First-principles data

harmonic transition-state theory on RPBE//rev-vdW-DF2 run on Ti(NH)Cl3* + H* → Ti(NH)Cl2* + HCl* step on the (100) surface of TiN with mixed N/Ti termination (remark: only an estimate, as no saddle converged; a reactant or product has no intact minimum) finished: 200 °C forward rate constant per site at unit coverages, log10(k/s⁻¹) = -13.1, 300 °C forward rate constant per site at unit coverages, log10(k/s⁻¹) = -8.3, 400 °C forward rate constant per site at unit coverages, log10(k/s⁻¹) = -4.8
harmonic transition-state theory on optB88-vdW//rev-vdW-DF2 run on NH3* → NH2* + H* step on the Al-terminated γ-TiAl(110) slab (remark: the same calculation in rev-vdW-DF2 missed its lab check on barriers) finished: log10 k_fwd (s⁻¹) at 200 °C = 4.5, log10 k_fwd (s⁻¹) at 300 °C = 5.8, log10 k_fwd (s⁻¹) at 400 °C = 6.7, log10 of the site-normalized backward rate constant in s⁻¹ at unit coverages, 300 °C = -0.4, base-10 logarithm of the reactive sticking coefficient at 300 °C = -2.3
harmonic transition-state theory on optB88-vdW//rev-vdW-DF2 run on loss of one H atom from adsorbed CH2NH2 to the surface, forming CH2NH* and H*, on Si-terminated MoSi2(112) in the tetragonal phase (remark: the same calculation in rev-vdW-DF2 missed its lab check on barriers; the surface itself rearranges) finished: log10 k_fwd (s⁻¹) at 200 °C = 2.9, log10 k_fwd (s⁻¹) at 300 °C = 4.6, log10 k_fwd (s⁻¹) at 400 °C = 5.8, log10 of the site-normalized backward rate constant in s⁻¹ at unit coverages, 300 °C = 0.8
harmonic transition-state theory on r2SCAN+rVV10//rev-vdW-DF2 run on the reaction H2* + Cl* → HCl* + H* on Rh(111) precovered with 6.0 I per nm², 1.01 nm² cell (remark: the same calculation in rev-vdW-DF2 missed its lab check on clean surfaces' barriers; DFT didn't follow the whole path; the slab's lower magnetic state isn't used) finished: 200 °C forward rate constant per site at unit coverages, log10(k/s⁻¹) = -0.9, 300 °C forward rate constant per site at unit coverages, log10(k/s⁻¹) = 1.4, 400 °C forward rate constant per site at unit coverages, log10(k/s⁻¹) = 3.1, log10 of the site-normalized backward rate constant in s⁻¹ at unit coverages, 300 °C = 4.9
harmonic transition-state theory on optB88-vdW//rev-vdW-DF2 run on Si3H8(a) → SiH3SiH2(a) + SiH3(a) at the Si-terminated TaSi2(10-12) surface (remark: the same calculation in rev-vdW-DF2 missed its lab check on barriers; the barrier may be too low, as DFT didn't follow the whole path; it probably has a faster way to split; an earlier saddle may be higher) finished: log10 k_fwd (s⁻¹) at 200 °C = 10.8, log10 k_fwd (s⁻¹) at 300 °C = 11.0, log10 k_fwd (s⁻¹) at 400 °C = 11.1, log10 of the site-normalized backward rate constant in s⁻¹ at unit coverages, 300 °C = 3.0, base-10 logarithm of the reactive sticking coefficient at 300 °C = 0.0
harmonic transition-state theory on r2SCAN+rVV10//rev-vdW-DF2 run on surface step CH3C(CH2)NC(CH3)NC(CH2)CH2* + O* → CH3C(CH)NC(CH3)NC(CH2)CH2* + OH* on the (111) face of copper (remark: the same calculation in rev-vdW-DF2 missed its lab check on barriers) finished: 200 °C forward rate constant per site at unit coverages, log10(k/s⁻¹) = 5.7, 300 °C forward rate constant per site at unit coverages, log10(k/s⁻¹) = 6.9, 400 °C forward rate constant per site at unit coverages, log10(k/s⁻¹) = 7.8, log10 of the site-normalized backward rate constant in s⁻¹ at unit coverages, 300 °C = 4.8
harmonic transition-state theory on r2SCAN+rVV10//rev-vdW-DF2 run on reaction Al(C2H5)2(Cp)* → Al(C2H5)2* + (Cp)* on Al-terminated Al3Ta(110) (remark: the same calculation in rev-vdW-DF2 missed its lab check on barriers) finished: log10 k_fwd (s⁻¹) at 200 °C = 10.8, log10 k_fwd (s⁻¹) at 300 °C = 11.2, log10 k_fwd (s⁻¹) at 400 °C = 11.4, log10 of the site-normalized backward rate constant in s⁻¹ at unit coverages, 300 °C = 4.2, base-10 logarithm of the reactive sticking coefficient at 300 °C = -0.1
harmonic transition-state theory on RPBE//rev-vdW-DF2 run on COH(a) → CO(a) + H(a) on the Ru(10-15) facet finished: log10 k_fwd (s⁻¹) at 200 °C = 9.7, log10 k_fwd (s⁻¹) at 300 °C = 10.2, log10 k_fwd (s⁻¹) at 400 °C = 10.6, log10 of the site-normalized backward rate constant in s⁻¹ at unit coverages, 300 °C = 1.7
harmonic transition-state theory on optB88-vdW//rev-vdW-DF2 run on reaction Al(N(CH3)2)(dmap)* → Al(N(CH3)2)* + dmap* on Al/Ni-terminated NiAl(110), dmap: 1-dimethylamino-2-propoxide (remark: the same calculation in rev-vdW-DF2 missed its lab check on barriers; a much lower path may exist; DFT didn't follow the whole path) finished: log10 k_fwd (s⁻¹) at 200 °C = -4.1, log10 k_fwd (s⁻¹) at 300 °C = -0.9, log10 k_fwd (s⁻¹) at 400 °C = 1.4, log10 of the site-normalized backward rate constant in s⁻¹ at unit coverages, 300 °C = 7.2
harmonic transition-state theory on r2SCAN+rVV10//rev-vdW-DF2 run on CH2CHCHC(a) → CHCHCHC(a) + H(a) on the Al-terminated (110) face of Al3Ti (remark: the same calculation in rev-vdW-DF2 missed its lab check on barriers) finished: log10 k_fwd (s⁻¹) at 200 °C = -0.3, log10 k_fwd (s⁻¹) at 300 °C = 2.1, log10 k_fwd (s⁻¹) at 400 °C = 3.8, log10 of the site-normalized backward rate constant in s⁻¹ at unit coverages, 300 °C = 1.8
harmonic transition-state theory on optB88-vdW//rev-vdW-DF2 run on ligand-elimination step Co(CH2CHCH2)* + H* → Co* + CH3CHCH2* on Co(0001) (remark: the same calculation in rev-vdW-DF2 missed its lab check on barriers) finished: 200 °C forward rate constant per site at unit coverages, log10(k/s⁻¹) = 1.4, 300 °C forward rate constant per site at unit coverages, log10(k/s⁻¹) = 3.5, 400 °C forward rate constant per site at unit coverages, log10(k/s⁻¹) = 5.0, log10 of the site-normalized backward rate constant in s⁻¹ at unit coverages, 300 °C = 5.1
harmonic transition-state theory on RPBE//rev-vdW-DF2 run on the reaction AlO* → Al* + O* on W(110) finished: log10 k_fwd (s⁻¹) at 200 °C = 12.0, log10 k_fwd (s⁻¹) at 300 °C = 12.1, log10 k_fwd (s⁻¹) at 400 °C = 12.2, log10 of the site-normalized backward rate constant in s⁻¹ at unit coverages, 300 °C = 8.2
harmonic transition-state theory on RPBE//rev-vdW-DF2 run on the reaction BHF* → BF* + H* on Ir(211) (remark: the saddle is mainly another motion than the bond's breaking) finished: log10 k_fwd (s⁻¹) at 200 °C = 12.6, log10 k_fwd (s⁻¹) at 300 °C = 12.6, log10 k_fwd (s⁻¹) at 400 °C = 12.6, log10 of the site-normalized backward rate constant in s⁻¹ at unit coverages, 300 °C = 0.6
harmonic transition-state theory on RPBE//rev-vdW-DF2 run on surface dissociation step CH3NH2* + * → CH2NH2* + H* on Al/Rh-terminated RhAl(110) finished: log10 k_fwd (s⁻¹) at 200 °C = 1.5, log10 k_fwd (s⁻¹) at 300 °C = 3.3, log10 k_fwd (s⁻¹) at 400 °C = 4.7, log10 of the site-normalized backward rate constant in s⁻¹ at unit coverages, 300 °C = 6.3, base-10 logarithm of the reactive sticking coefficient at 300 °C = -9.6
harmonic transition-state theory on optB88-vdW//rev-vdW-DF2 run on conversion of adsorbed NiCl2 and adsorbed SiCl3 into adsorbed NiCl and adsorbed SiCl4 on Ni/Si-terminated NiSi(111) (remark: the same calculation in rev-vdW-DF2 missed its lab check on barriers; a lower minimum lies just before the saddle; further bonds break past the saddle) finished: 200 °C forward rate constant per site at unit coverages, log10(k/s⁻¹) = 5.0, 300 °C forward rate constant per site at unit coverages, log10(k/s⁻¹) = 6.5, 400 °C forward rate constant per site at unit coverages, log10(k/s⁻¹) = 7.5
harmonic transition-state theory on optB88-vdW//rev-vdW-DF2 run on surface step CHCCHCHCHO* + O* → CHCCHCHCO* + OH* on the (110) face of molybdenum (remark: the same calculation in rev-vdW-DF2 missed its lab check on barriers) finished: 200 °C forward rate constant per site at unit coverages, log10(k/s⁻¹) = -1.5, 300 °C forward rate constant per site at unit coverages, log10(k/s⁻¹) = 1.1, 400 °C forward rate constant per site at unit coverages, log10(k/s⁻¹) = 2.9, log10 of the site-normalized backward rate constant in s⁻¹ at unit coverages, 300 °C = 5.3
harmonic transition-state theory on rev-vdW-DF2 run on surface reaction C2H5(ads) → CH3CH(ads) + H(ads) on C49-TiSi2(021) with Si termination (lattice parameters a < c < b) (remark: this method missed its lab check on barriers) finished: log10 k_fwd (s⁻¹) at 200 °C = 4.2, log10 k_fwd (s⁻¹) at 300 °C = 5.7, log10 k_fwd (s⁻¹) at 400 °C = 6.8, log10 of the site-normalized backward rate constant in s⁻¹ at unit coverages, 300 °C = 8.9
harmonic transition-state theory on rev-vdW-DF2 run on formation of Cp_ads and H_ads from CpH_ads on the Al/Co-terminated CoAl(110) slab (remark: this method missed its lab check on barriers) finished: log10 k_fwd (s⁻¹) at 200 °C = 6.4, log10 k_fwd (s⁻¹) at 300 °C = 7.7, log10 k_fwd (s⁻¹) at 400 °C = 8.6, log10 of the site-normalized backward rate constant in s⁻¹ at unit coverages, 300 °C = 5.0, base-10 logarithm of the reactive sticking coefficient at 300 °C = 0.0
harmonic transition-state theory on optB88-vdW//rev-vdW-DF2 run on surface reaction Al(CH3)2BrCl_ads → Al(CH3)BrCl_ads + CH3_ads at the Al/Sc-terminated (111) surface of Al3Sc (remark: the same calculation in rev-vdW-DF2 missed its lab check on barriers; only an estimate, as no saddle converged) finished: log10 k_fwd (s⁻¹) at 200 °C = 5.5, log10 k_fwd (s⁻¹) at 300 °C = 6.6, log10 k_fwd (s⁻¹) at 400 °C = 7.3, log10 of the site-normalized backward rate constant in s⁻¹ at unit coverages, 300 °C = 4.9
harmonic transition-state theory on r2SCAN+rVV10//rev-vdW-DF2 run on splitting of adsorbed Ta(NH3)F3 into adsorbed Ta(NH3)F2 and one fluorine adatom on the nitrogen-terminated (10-11) plane of epsilon-phase TaN (remark: the same calculation in rev-vdW-DF2 missed its lab check on barriers; the barrier may be too low, as DFT didn't follow the whole path) finished: log10 k_fwd (s⁻¹) at 200 °C = 10.0, log10 k_fwd (s⁻¹) at 300 °C = 10.6, log10 k_fwd (s⁻¹) at 400 °C = 11.1, log10 of the site-normalized backward rate constant in s⁻¹ at unit coverages, 300 °C = 4.0
harmonic transition-state theory on optB88-vdW//rev-vdW-DF2 run on the reaction NbF5* + H* → NbF4* + HF* on Si-terminated NbSi2(10-12) (remark: the same calculation in rev-vdW-DF2 missed its lab check on barriers; the saddle is only one stage's, and another may be higher; the barrier may be too low, as DFT didn't follow the whole path; DFT didn't follow the whole path) finished: 200 °C forward rate constant per site at unit coverages, log10(k/s⁻¹) = -6.6, 300 °C forward rate constant per site at unit coverages, log10(k/s⁻¹) = -3.0, 400 °C forward rate constant per site at unit coverages, log10(k/s⁻¹) = -0.5, log10 of the site-normalized backward rate constant in s⁻¹ at unit coverages, 300 °C = 2.2
harmonic transition-state theory on rev-vdW-DF2 run on conversion of adsorbed Mo(NH)Br3 to adsorbed Mo(HBr)NBr2 on Mo/N-terminated β-Mo2N(001) (remark: this method missed its lab check on barriers; the program warned about an electronic state) finished: log10 k_fwd (s⁻¹) at 200 °C = -13.1, log10 k_fwd (s⁻¹) at 300 °C = -8.3, log10 k_fwd (s⁻¹) at 400 °C = -4.9
harmonic transition-state theory on optB88-vdW//rev-vdW-DF2 run on the reaction CH2C* → CHC* + H* on Si-terminated Mo5Si3(110) (remark: the same calculation in rev-vdW-DF2 missed its lab check on barriers; the barrier may be too low, as DFT didn't follow the whole path) finished: log10 k_fwd (s⁻¹) at 200 °C = 2.4, log10 k_fwd (s⁻¹) at 300 °C = 4.4, log10 k_fwd (s⁻¹) at 400 °C = 5.7, log10 of the site-normalized backward rate constant in s⁻¹ at unit coverages, 300 °C = 5.5
harmonic transition-state theory on r2SCAN+rVV10//rev-vdW-DF2 run on HF* → F* + H* on Si/Ti-terminated Ti5Si3(0001) (remark: the same calculation in rev-vdW-DF2 missed its lab check on barriers; run without spin, with rev-vdW-DF2's change with spin added; the program warned about an electronic state) finished: log10 k_fwd (s⁻¹) at 200 °C = 13.0, log10 k_fwd (s⁻¹) at 300 °C = 13.1, log10 k_fwd (s⁻¹) at 400 °C = 13.0, log10 of the site-normalized backward rate constant in s⁻¹ at unit coverages, 300 °C = -17.7, base-10 logarithm of the reactive sticking coefficient at 300 °C = 0.0